Simulation summary

According to DFT (LDA), Zr2P2O (No. 12) (-1% biaxial strain in the (100) plane) (remark: doubtful: the result may owe much to the strain of another method's geometry) has a density of states within about 0.2 eV of the Fermi level of 0.180 states/eV per atom. At the DFT (r2SCAN) level, CuPt-ordered Ga2AsSb (-1.5% biaxial strain in the (0001) plane) shows a density of states within about 0.2 eV of the Fermi level of 0.011 states/eV per atom, an energy relative to the unstrained cell of 5.198 meV/atom and a mean in-plane stress, positive in tension of -2.214 GPa. According to HSE06+D3(BJ), Zr2HfSe3Te3 (No. 156) has a density of states within about 0.2 eV of the Fermi level of 0.152 states/eV per atom, a shear modulus (Hill average) of 29.88 GPa, a Young's modulus (Hill average) of 71.27 GPa, an elastic constant C11 of 100.1 GPa, an elastic constant C12 of 17.44 GPa and an elastic constant C13 of 14.19 GPa. According to HSEsol, TiN (No. 194) (started as P63/mmc) has a density of states within about 0.2 eV of the Fermi level of 0.389 states/eV per atom and a mean Fermi velocity of 6.055 10⁵ m/s. At the hybrid DFT (HSE06) level, Ca3AuN (Pm-3m) (-1.2% uniaxial strain along [001]) shows a density of states within about 0.2 eV of the Fermi level of 0.435 states/eV per atom, an energy relative to the unstrained cell of 0.965 meV/atom and a uniaxial stress, positive in tension of -1.192 GPa. According to DFT (r2SCAN), Pt3Ag (No. 47) has a density of states within about 0.2 eV of the Fermi level of 1.186 states/eV per atom, a mean Fermi velocity of 3.147 10⁵ m/s, a shear modulus (Hill average) of 50.71 GPa, a Young's modulus (Hill average) of 141.2 GPa, a Poisson's ratio (Hill average) of 0.392 and a longitudinal speed of sound in a polycrystal of 3.944 km/s. According to HSEsol+SOC, IrRhZnAl (F-43m) (-2.4% biaxial strain in the (110) plane) has a density of states within about 0.2 eV of the Fermi level of 0.184 states/eV per atom, a mean Fermi velocity of 11.76 10⁵ m/s, an energy relative to the unstrained cell of 23.65 meV/atom and a mean in-plane stress, positive in tension of -12.81 GPa. At the DFT (r2SCAN) level, NiHfLa (No. 129) shows a density of states within about 0.2 eV of the Fermi level of 0.786 states/eV per atom, a Drude plasma energy (mean over directions) of 4.495 eV, a Drude plasma energy (in the basal plane) of 4.116 eV, a Drude plasma energy (along c) of 5.169 eV, a resistivity times mean free path, ρλ (mean over directions) of 12.39 10⁻¹⁶ Ω m² and a resistivity times mean free path, ρλ (in the basal plane) of 14.62 10⁻¹⁶ Ω m².